Calculated properties

Compound	Symmetry	System	Functional	Remark	Density of states within about 0.4 eV of the Fermi energy [states/eV per atom]
orthorhombic AgCu$_{5}$Sn$_{2}$ intermetallic	#25	-	r2SCAN	-	0.243
Hf2ZrTi3N6	Cm	Bi substituting for Ti (site 3 of 3), 16.7% Bi	PBEsol	-	0.378
Ti3Rh	Cmcm	Nb substituting for Ti (site 1 of 2), 1 in 24	HSE06	-	0.565
rhombohedral NbMo$_{6}$ intermetallic	#148	-	vdW-DF2	-	0.602
hexagonal Lu$_{5}$Si$_{3}$ (lutetium silicide)	#193	-	HISS	-	0.369
rhombohedral MgSnIn$_{4}$S$_{8}$ (magnesium tin indium sulfide)	#160	-	AM05	-	0.182
trigonal MgScCu$_{2}$Ga$_{2}$ intermetallic	#164	Ga$_{Sc}^{0}$ defect, 36-atom cell	HSE06	-	0.289
orthorhombic Hf$_{3}$GaC (hafnium gallium carbide)	#63	-	r2SCAN+D3(BJ)-ATM	-	0.495
MgHfPt14	P4/mmm	neutral Hf-on-Pt antisite (site 1 of 5), 32-atom cell	r2SCAN+D3(BJ)-ATM	-	0.921
monoclinic Pt$_{5}$Ag$_{6}$ intermetallic	#12	-	HSE12	-	0.325
rhombohedral TaWMoP$_{3}$ (tantalum tungsten molybdenum phosphide)	#146	Hf$_{W}$ defect, 1 in 4	rMS-RPBEl	-	0.411
Mg2Cu3Ga	P63/mmc	Sn substituting for Ga, 25% Sn	PBEsol	doubtful	0.282
Ba2Au3Zn4Ge	P-4m2	neutral Au interstitial, 30-atom cell	HISS	-	0.338
CeSnBi2	C2/m	-	HSE06	-	0.742
orthorhombic Co$_{2}$NiCuAl$_{4}$ intermetallic	#38	V$_{Cu}^{0}$ defect, 32-atom cell	PBEsol	-	0.501
orthorhombic Ta$_{5}$Mo$_{3}$ intermetallic	#25	W$_{Mo}$ defect (next to 2 Mo and 6 Ta), 1 in 12	r2SCAN	-	0.870